- Co3Ni3Pt (P6_3/m): DFT (r2SCAN) DOS at the Fermi level 0.89 per eV per atom